Calculated properties

(101)-oriented alpha-cristobalite SiO2 with a silanol number of 4.9 OH/nm2 (all single silanols), reaction B-O-H* + SiCl4 → B-O-SiCl3* + HCl (next cycle's ligand exchange; following O-H* + BCl3 → O-BCl2* + HCl and then O-BCl2* + H2O → O-BCl(OH)* + HCl and then O-BCl(OH)* + H2O → O-B(OH)2* + HCl; the grafted B is bonded to one O of the surface), 1.63 nm² cell; transition-state theory on rev-vdW-DF2//r2SCAN+rVV10 (remark: r2SCAN+rVV10 missed its lab check on barriers); log10 of the rate constant of crossing the barrier in s⁻¹ (from the adsorbed state, 300 °C): 2.8; log10 of the rate constant of crossing the barrier in s⁻¹ (from the adsorbed state, 400 °C): 4.1
Si(100)-(2×1), with one OH and one H on each dimer, and every OH on the same side of the row, reaction O-H* + O-SiH2(NEt2)* → (O)2SiH2* + HNEt2 (later ligand exchange; following O-H* + SiH2(NEt2)2 → O-SiH2(NEt2)* + HNEt2; the grafted Si is bonded to one O of the surface), 1.18 nm² cell; transition-state theory on RPBE//r2SCAN+rVV10 (remark: r2SCAN+rVV10 missed its lab check on barriers; may be largely strain); log10 of the rate constant of crossing the barrier in s⁻¹ (100 °C): 0.5; log10 of the rate constant of crossing the barrier in s⁻¹ (200 °C): 3.1; log10 of the rate constant of crossing the barrier in s⁻¹ (300 °C): 4.7; log10 of the rate constant of crossing the barrier in s⁻¹ (400 °C): 5.8
monoclinic HfO2(001) hydroxylated to 7.6 bridging OH/nm², reaction O-H* + AlEt3 → O-AlEt2* + C2H6 (first ligand exchange), 1.06 nm² cell; transition-state theory on rev-vdW-DF2//r2SCAN+rVV10 (remark: r2SCAN+rVV10 missed its lab check on barriers); log10 of the rate constant of crossing the barrier in s⁻¹ (from the adsorbed state, 100 °C): 10.9; log10 of the rate constant of crossing the barrier in s⁻¹ (from the adsorbed state, 200 °C): 11.3; log10 of the rate constant of crossing the barrier in s⁻¹ (from the adsorbed state, 300 °C): 11.6; log10 of the rate constant of crossing the barrier in s⁻¹ (from the adsorbed state, 400 °C): 11.8
otherwise H-passivated Ge(001)-2×1 surface, reaction Ga(C2H5)2* → GaH(C2H5)* + C2H4(g) (β-hydride elimination; the group's β H atom goes to the Ga atom that bore the alkyl) at the two atoms of one dimer (Ge-Ga(C2H5)2 and Ge-H), 2.56 nm² cell; transition-state theory on RPBE//r2SCAN+rVV10 (remark: not checked against measurements); log10 of the rate constant of crossing the barrier in s⁻¹ (300 °C): 1.3; log10 of the rate constant of crossing the barrier in s⁻¹ (400 °C): 3.0; log10 of the rate constant of crossing the barrier in s⁻¹ (500 °C): 4.3